Compound & Case & Method & Total net spin on boron atoms [electrons] & Total net spin on hydrogen atoms [electrons] & Total net spin on nitrogen atoms [electrons] \\
\hline
h-boron nitride & defect pair of a N-on-B antisite and a H interstitial (N$_{\mathrm{B}}$–H$_{\mathrm{i}}$), q = -2, S = 1/2, approximately C1 symmetry, experimental lattice & r²SCAN on HSE06 geometries & 0.05 & 0.02 & 0.94 \\